Simulation summary

trigonal NiCoRuSi6 [No. 156]
functional: DFT-PBEsol
cell parameter a: 3.830 Å
unit cell dimension c: 9.541 Å
ρ_calc: 5.306 g cm⁻³
average distance from each atom to its closest neighbor: 2.320 Å
shortest Ni–X distance (X in the first shell): 2.335 Å
maximum first-shell bond length around nickel: 2.357 Å

Nb [Im-3m]
functional: DFT-PBEsol
cell parameter a: 3.271 Å
ρ_calc: 8.820 g cm⁻³
average distance from each atom to its closest neighbor: 2.832 Å
shortest Nb–X distance (X in the first shell): 2.832 Å
maximum first-shell bond length around niobium: 2.832 Å
expt.: a = 3.301 Å (bcc, 298 K), density 8.57 g/cm³ (at STP)